Pt5Cu2Al7 [Cmmm, #65], -2.4% equibiaxial strain in (001) | r²SCAN | lattice constant a: 4.013 Å | unit cell dimension b: 28.10 Å | cell parameter along the c axis: 3.426 Å | crystallographic density Dx: 11.10 g cm⁻³ | average nearest-neighbor distance: 2.615 Å | minimum first-shell distance around Cu: 2.610 Å